First-principles data

Zr$_{12}$K$_{23}$ClO$_{36}$ [P1] by HSE06 → ΔH$_{f}$ -2.50 eV/atom
β-mercuric sulfide by G₀W₀@HSE06 with spin-orbit coupling → E$_{inv}$ (G0W0, negative for inverted bands) 0.43 eV, classification margin from one-shot GW 0.43 eV, lasting inversion energy from one-shot GW 0.43 eV
Mg$_{3}$Ba$_{2}$O$_{5}$ [Cmcm] by PET-MAD, harmonic, on a structure that the potential relaxed and DFT didn't → lowest Γ-point optical phonon frequency from a machine-learned potential (negative if imaginary) -43 1/cm, highest Γ-point phonon frequency without LO-TO splitting (machine-learning potential) 651 1/cm, MLIP-predicted frequency of the softest cell-doubling mode (negative for an unstable mode) -48 1/cm, frequency of the most unstable phonon mode with a machine-learned interatomic potential (negative, or 0 if all modes are stable) -48 1/cm, MLIP maximum phonon frequency 663 1/cm
Hg$_{3}$MgO$_{4}$ [C2] by PET-MAD, harmonic, on a structure that the potential relaxed and DFT didn't → lowest Γ-point optical phonon frequency from a machine-learned potential (negative if imaginary) 8 1/cm, highest Γ-point phonon frequency without LO-TO splitting (machine-learning potential) 711 1/cm, MLIP-predicted frequency of the softest cell-doubling mode (negative for an unstable mode) 4 1/cm, frequency of the most unstable phonon mode with a machine-learned interatomic potential (negative, or 0 if all modes are stable) 0 1/cm, MLIP maximum phonon frequency 743 1/cm, mean phonon frequency ⟨ω⟩ (MLIP) 273 1/cm
Ni$_{3}$Co$_{3}$Mo [P2$_{1}$/m] by r2SCAN → V/N 11.2 Å³/atom
AuCuGeSe$_{3}$ [Cc] by r2SCAN+rVV10 → ΔH$_{f}$ -0.15 eV/atom
Be$_{3}$Fe [P3m1] by r2SCAN → largest site-resolved magnetic moment 2.39 Bohr magnetons, magnetisation μ$_{0M}$ 0.00 T, unsigned degree of spin polarisation at E$_{F}$ 0.00 %, energetic preference for ferromagnetism over the lowest-lying alternative ordering -12 meV per magnetic atom
Al$_{5}$Mn$_{3}$Y$_{4}$ [P$\bar{6}$m2] by r2SCAN → ΔH$_{f}$ -0.39 eV/atom